a free-standing (001) film of 6 cation layers cut from polar orthorhombic (Pca21) Hf0.5Zr0.5O2, polar axis c, Hf and Zr in alternate planes, with 1 × (F⁻ added on the positive face and O replaced by F on the negative face) per 26 Å² cell
functional: one-shot HSE06 on r2SCAN+rVV10 orbitals and geometries
remark: not checked against measurements; the k-mesh can miss a band edge
ionisation energy (polarization's positive face): 7.19 eV
ionisation energy (polarization's negative face): 8.11 eV
electron affinity (polarization's positive face): 2.22 eV
electron affinity (polarization's negative face): 3.14 eV
calculated band gap (counting any surface states): 4.97 eV

isolated slab with 8 metal-atom layers built from bulk P21/c HfO2 in the (110) orientation, with 1 × (O replaced by 2 Cl) on each face per 38 Å² cell
functional: one-shot HSE06 on r2SCAN+rVV10 orbitals and geometries
remark: this method missed its lab check; the k-mesh can miss a band edge
ionisation energy (from the bulk band edge, mean of both faces): 9.59 eV

unsupported (0001) slab of corundum-type α-Al2O3 (space group R-3c) containing 8 cation layers, indexed on a 4.8 × 4.8 × 13.0 Å cell, at +2% biaxial strain, bare
functional: r2SCAN+rVV10
remark: not checked against measurements; the k-mesh can miss a band edge
ionisation energy (mean of both faces): 6.97 eV
electron affinity (mean of both faces): 1.35 eV
calculated band gap (counting any surface states): 5.63 eV

isolated slab with 8 metal-atom layers built from bulk P21/c ZrO2 in the (110) orientation, in-plane lattice relaxed, with areas as cut, bare
functional: HSE06 on r2SCAN+rVV10 geometries
remark: this method missed its lab check; the k-mesh can miss a band edge
ionisation energy (from the bulk band edge, mean of both faces): 6.82 eV

7-cation-layer rutile (P42/mnm) TiO2(001) slab in vacuum, bare
functional: one-shot HSE06 on r2SCAN+rVV10 orbitals and geometries
remark: this method missed its lab check; the k-mesh can miss a band edge
ionisation energy (from the bulk band edge, mean of both faces): 6.40 eV

isolated slab with 6 metal-atom layers built from bulk P21/c ZrO2 in the (-111) orientation, bare, doped with 1 Ge for Zr per 44 Å² cell, dopants in the second cation layer
functional: r2SCAN+rVV10
remark: not checked against measurements; the k-mesh can miss a band edge
ionisation energy (face near the dopants): 6.77 eV
ionisation energy (far face): 6.85 eV
electron affinity (face near the dopants): 2.89 eV
electron affinity (far face): 2.97 eV
calculated band gap (counting any surface states): 3.88 eV